First-principles data

compound  space group  system  theory  remark  result  experiment
ordered LaAs0.25P0.75  R-3m, no. 166  -  HSE06  -  calculated VBM–CBM gap 0.09 eV  -
InCaBr3  Cmcm, no. 63  -  r2SCAN+rVV10  -  E_form -1.68 eV atom⁻¹  -
U2CoO6  P321, no. 150  -  HSE06  -  E_form -3.13 eV atom⁻¹  -
vacancy-ordered double perovskite cesium platinum iodide  -  gap: HSE06, wavelength: 589, thickness: 500  PBE with spin-orbit coupling, by independent particles and with the shift to HSE06's gap, where absorption reaches 1 per μm  by direct transitions alone, 0.32 eV above the indirect gap  threshold energy hν for an absorption coefficient of 1 per μm including the spin-orbit interaction 1.40 eV  -
P3N4H2Br7  Cm, no. 8  -  r2SCAN+D4  -  average volume per atom 23.5 Å3/atom  -
sodium periodate  P21/c, no. 14  -  PBEsol  -  E_form -0.69 eV atom⁻¹  NaIO4 (I41/a): formation enthalpy -429.3 kJ/mol (298.15 K)
NiCoTi2O6  R3  -  r2SCAN+U  -  average volume per atom 10.2 Å3/atom  -
CdGe2O5  C2/c, no. 15  -  r2SCAN  -  average volume per atom 11.3 Å3/atom  -
ZnLiCl3  Cmc21, no. 36  -  r2SCAN+rVV10  -  crystal density 2.79 g/cm3; energy above the lowest-energy combination of other phases 8 meV/atom; atomisation energy per atom 3.15 eV atom⁻¹  -
WHBr2  Cmcm  -  r2SCAN+U+rVV10  -  site magnetic moment (max.) 1.04 Bohr magnetons; saturation magnetisation μ_0M_s 0.00 T; min(E_non-FM) − EFM -515 meV per magnetic atom  -
Mn3MgAs2  P-4m2, no. 115  -  r2SCAN  -  average volume per atom 16.9 Å3/atom  -
Ca5Rh9B2Bi2  P-6m2, no. 187  -  r2SCAN  -  crystal density 8.23 g/cm3; energy above the lowest-energy combination of other phases 1 meV/atom; atomisation energy per atom 4.84 eV atom⁻¹; total density of states (TDOS) at EF 0.53 per eV per atom  -
RuHfSi  Ima2, no. 46  -  PBE  -  E_form -0.93 eV atom⁻¹  -
CoVB2  Amm2, no. 38  spin polarisation off  r2SCAN  -  crystal density 6.50 g/cm3; atomisation energy per atom 5.91 eV atom⁻¹; total density of states (TDOS) at EF 0.736 per eV per atom  -
Bi3Mg4Cs  P4/mmm, no. 123  -  r2SCAN+rVV10  -  shear modulus 16 GPa; modulus of elasticity 40 GPa  -
low-temperature orthorhombic sodium cyanide  Pmmn, no. 59  -  PBE  -  average volume per atom 16.6 Å3/atom  -
SnMnO4  P2/c, no. 13  -  r2SCAN+U  -  crystal density 6.28 g/cm3  -
Ni3Cu  R-3m  -  r2SCAN  the magnetic order is undecided  site magnetic moment (max.) 0.83 Bohr magnetons; saturation magnetisation μ_0M_s 0.55 T; Fermi-level spin polarization magnitude 70 %; min(E_non-FM) − EFM 0.0 meV per magnetic atom  -
BiAgCs2F11  P1, no. 1  -  r2SCAN+rVV10  the magnetic order is undecided  net spin moment 0.07 μB/atom  -
CoTe2O5  P-421m, no. 113  -  r2SCAN+U  -  site magnetic moment (max.) 2.53 Bohr magnetons; saturation magnetisation μ_0M_s 0.00 T; min(E_non-FM) − EFM -6 meV per magnetic atom  -
boron phosphate  Cc, no. 9  -  HSE06  -  calculated VBM–CBM gap 9.16 eV  -
Mo7V3Al2O18  P1, no. 1  -  r2SCAN+U  -  calculated VBM–CBM gap 1.34 eV  -
LiTcRu2Si2  I4/mmm  -  r2SCAN  -  average volume per atom 12.3 Å3/atom  -
Al3Ga2ZnTa2  P-4m2, no. 115  -  r2SCAN  -  crystal density 8.71 g/cm3; atomisation energy per atom 4.49 eV atom⁻¹; total density of states (TDOS) at EF 0.23 per eV per atom  -